Ga2Cu4YCaSr4O14 (C2); r2SCAN; V/N: 12.8 Å³ per atom
Sn5Pd3Ca2 (Cmc2_1); r2SCAN; V/N: 22.2 Å³ per atom